Simulation summary

[PET-OMat-S (machine-learned potential)] RhNi4 [I4/m]: formation energy = 0.0 eV/atom
[r2SCAN+rVV10] In₈AlGaP₆Sb₄ [C2] (remark: doubtful: it includes the strain energy of another functional's geometry): formation energy = -0.3 eV/atom
[r2SCAN] Co₃NiO₈ [R3̄m], nanosheet, 1 layer thick (remark: doubtful: it includes the strain energy of another functional's geometry): formation energy = -1.0 eV/atom
[r2SCAN-L] AgSn₄Se₅ [I4/m] (remark: doubtful: it includes the strain energy of another functional's geometry): formation energy = -0.4 eV/atom